Calculated properties

r²SCAN on r²SCAN+rVV10 geometries predicts that an F atom (in F5Mo; bonded to Mo, and to Ti of the surface; F-Mo 1.99 Å, F-surface Ti 2.12 Å) of reacted MoF6 (split into F5MoO (with O from the slab, on Ti) and F (on Ti)) on hydroxylated anatase TiO2(001) at a terminal OH coverage of 4.7 nm⁻² (coverage 0.78 × 10¹⁴ cm⁻²) (remark: the real surface's full reconstruction is left out; other products may be lower) has a Bader charge of F (ground state) of -0.71 e, a Bader charge of F (with the core hole, counting its charge) of 0.00 e and an adsorbate's gain of Bader electrons with the core hole (which overstates the charge transfer) of 0.23.
PBEsol + Boltzmann transport with a constant mean free path gives LaNiZn [P-62m] (at the r2SCAN equilibrium geometry) (remark: the same calculation in r2SCAN missed its lab check) an ordinary weak-field Hall coefficient at 295 K (negative if electron-like) (field along a) of -1.68 ×10⁻¹⁰ m³/C, an ordinary weak-field Hall coefficient at 295 K (negative if electron-like) (field along c) of 2.77 ×10⁻¹⁰ m³/C and an ordinary weak-field Hall coefficient at 295 K (negative if electron-like) (averaged over directions) of -0.200 ×10⁻¹⁰ m³/C.